Computed values

## the gas-phase ion-pair formation e⁻ + AlF(NH2) → Al(NH2)⁺ + F⁻ + e⁻
B2GP-PLYP-D3(BJ)//ωB97X-D3(BJ) results
remark: not checked against measurements
thermochemical threshold energy at 0 K: 9.93 eV

## the gas-phase ion-pair formation e⁻ + ZrCl3Br → ZrCl3⁺ + Br⁻ + e⁻
PBE0-D3(BJ)//ωB97X-D3(BJ) results
remark: not checked against measurements
thermochemical threshold energy at 0 K: 8.76 eV

## gas-phase EI fragmentation PBr2 + e⁻ → [PBr]⁺ + Br + 2e⁻
CCSD(T)//ωB97X-D3(BJ) results
remark: not checked against measurements
thermochemical threshold energy at 0 K: 11.54 eV

## gas-phase dissociative ionization e⁻ + ZrCl4(NHMe2) → ZrCl3(NHMe2) + Cl⁺ + 2 e⁻
ωB97M-V//ωB97X-D3(BJ) results
remark: not checked against measurements
thermochemical threshold energy at 0 K: 17.67 eV

## gas-phase EI fragmentation ZnClBr + e⁻ → [ZnCl]⁺ + Br + 2e⁻
PBE0-D3(BJ)//ωB97X-D3(BJ) results
remark: not checked against measurements
thermochemical threshold energy at 0 K: 12.79 eV

## gas-phase EI fragmentation SbFBr2 + e⁻ → [SbBr2]⁺ + F + 2e⁻
CCSD(T)//ωB97X-D3(BJ) results
remark: not checked against measurements
thermochemical threshold energy at 0 K: 12.67 eV

## gas-phase dissociative electron attachment e⁻ + NEt3 → CH3CH2N(CH2)CH2CH3 + CH3⁻, parent molecule: triethylamine
B2GP-PLYP-D3(BJ)//ωB97X-D3(BJ) results
remark: not checked against measurements
thermochemical threshold energy at 0 K: 3.30 eV

## the gas-phase dissociative ionization e⁻ + WH2Cl3 → WH2Cl2 + Cl⁺ + 2 e⁻
PBE0-D3(BJ)//ωB97X-D3(BJ) results
remark: not checked against measurements; a structure keeps a stray imaginary mode
thermochemical threshold energy at 0 K: 16.58 eV

## gas-phase dissociative ionization e⁻ + GeMe3(acac) → GeMe3 + acac⁺ (rearranged) + 2 e⁻, acac: acetylacetonato
B2GP-PLYP-D3(BJ)//ωB97X-D3(BJ) results
remark: not checked against measurements
thermochemical threshold energy at 0 K: 11.80 eV

## gas-phase dissociative ionization e⁻ + aniline → C6H6N (SMILES [NH]c1ccccc1) + H⁺ + 2 e⁻
r2SCAN-D4//ωB97X-D3(BJ) results
thermochemical threshold energy at 0 K: 17.31 eV

## dissociative electron attachment to gas-phase CF3CH2CF3 yielding H⁻ and CF3CHCF3, parent molecule: 1,1,1,3,3,3-hexafluoropropane
B2GP-PLYP-D3(BJ)//ωB97X-D3(BJ) results
remark: not checked against measurements
thermochemical threshold energy at 0 K: 3.89 eV

## gas-phase dissociative ionization e⁻ + GeH3(OiPr) → GeH2(OiPr)⁺ + H + 2 e⁻
ωB97M-V//ωB97X-D3(BJ) results
remark: not checked against measurements
thermochemical threshold energy at 0 K: 10.52 eV

## the gas-phase dissociative ionization e⁻ + NMe2Pr → CH3NCH2CH2CH3⁺ (rearranged) + CH3 + 2 e⁻, parent molecule: N,N-dimethylpropylamine
r2SCAN-D4//ωB97X-D3(BJ) results
thermochemical threshold energy at 0 K: 8.10 eV

## gas-phase dissociative ionization e⁻ + Zr(NEtMe)3 → Zr(NEtMe)2 + NEtMe⁺ (rearranged) + 2 e⁻
ωB97M-V//ωB97X-D3(BJ) results
remark: not checked against measurements; a ground state's spin is unsure; spin-contaminated
thermochemical threshold energy at 0 K: 8.99 eV

## gas-phase ion-pair formation e⁻ + BuPO3H2 → CH3CHCH2CH2P(O)(OH)2⁺ (rearranged) + H⁻ + e⁻, parent molecule: butylphosphonic acid
ωB97M-V//ωB97X-D3(BJ) results
remark: not checked against measurements
thermochemical threshold energy at 0 K: 8.93 eV

## gas-phase dissociative electron attachment e⁻ + SiH3(NMe2) → SiH2(NMe2)⁻ + H
PBE0-D3(BJ)//ωB97X-D3(BJ) results
remark: not checked against measurements
thermochemical threshold energy at 0 K: 2.56 eV

## the gas-phase dissociative electron attachment e⁻ + RuF(OH) → RuF⁻ + OH
B2GP-PLYP-D3(BJ)//ωB97X-D3(BJ) results
remark: not checked against measurements
thermochemical threshold energy at 0 K: 2.79 eV

## gas-phase dissociative electron attachment e⁻ + MoCl3(NMe2) → MoCl3⁻ + NMe2
ωB97M-V//ωB97X-D3(BJ) results
remark: not checked against measurements
thermochemical threshold energy at 0 K: 0.25 eV

## the gas-phase dissociative ionization e⁻ + ZrCl(NH2)3 → ZrCl(NH2)2⁺ + NH2 + 2 e⁻
B2GP-PLYP-D3(BJ)//ωB97X-D3(BJ) results
remark: not checked against measurements
thermochemical threshold energy at 0 K: 10.69 eV

## gas-phase ion-pair formation e⁻ + SiMe2(NMe2) → SiMe2⁺ + NMe2⁻ + e⁻
PBE0-D3(BJ)//ωB97X-D3(BJ) results
remark: not checked against measurements
thermochemical threshold energy at 0 K: 10.13 eV

## gas-phase dissociative ionization e⁻ + GaMe(NH2)2 → GaMe(NH2)⁺ + NH2 + 2 e⁻
CCSD(T)//ωB97X-D3(BJ) results
remark: not checked against measurements
thermochemical threshold energy at 0 K: 10.26 eV

## dissociative electron attachment to gas-phase C2F5Cl yielding Cl⁻ and C2F5, parent molecule: chloropentafluoroethane
r2SCAN-D4//ωB97X-D3(BJ) results
remark: not checked against measurements
thermochemical threshold energy at 0 K: -0.08 eV

## gas-phase dissociative ionization e⁻ + TeHPh → TePh⁺ + H + 2 e⁻
r2SCAN-D4//ωB97X-D3(BJ) results
remark: not checked against measurements
thermochemical threshold energy at 0 K: 10.36 eV

## gas-phase ion-pair formation e⁻ + GeH3Ph → GeH3⁻ + Ph⁺ + e⁻
ωB97M-V//ωB97X-D3(BJ) results
remark: not checked against measurements
thermochemical threshold energy at 0 K: 10.16 eV